| Formula | Symmetry | System | measured | Theory | Remark | Result |
|---|---|---|---|---|---|---|
| Ba2O6SnTi | Pmm2 | under uniaxial strain of +0.8% in the [001] direction | - | r2SCAN | - | m_e* 0.39 m₀ |
| cubic double perovskite O6Sr2WZn | - | under an applied pressure of 8 GPa | - | HSE06@PBE | - | calculated band gap 4.83 eV |
| trigonal Te | P3221 | -1.6% uniaxial strain along [11-20] | - | PET-OMat-S (machine-learned potential) | doubtful: it relaxed to a cell whose proportions differ from the given one's by over 8% | strain energy E_s 0.324 meV atom⁻¹; σ_uniaxial (tensile > 0) -0.158 GPa |
| Bi7Co6Pd14 | R-3 | - | - | PBE | - | mean atomic volume 17.6 Å³ per atom |
| CsI | Fm-3m | +3% biaxial strain parallel to (001) | - | LAK | - | strain energy E_s 9.084 meV atom⁻¹; average in-plane normal stress (+ tensile, − compressive) 0.789 GPa |
| NbSi4C5 | P3m1 | - | - | PBEsol | - | mean atomic volume 11.1 Å³ per atom |
| CsCl-type RuZr | - | - | formation enthalpy -150 kJ/mol (calorimetry) | PET-OMAD-S (machine-learned potential) | - | ΔE_f -0.65 eV/atom |
| antiperovskite AlCSc3 | - | - | - | PET-OMat-S (machine-learned potential) | - | G_H 80.50 GPa; isotropic Young's modulus in the Voigt–Reuss–Hill (VRH) scheme 189.5 GPa; elastic stiffness constant C11 208.8 GPa; elastic stiffness constant C12 42.34 GPa; elastic stiffness constant C44 78.74 GPa; Poisson's ratio (Voigt–Reuss–Hill average) 0.177 |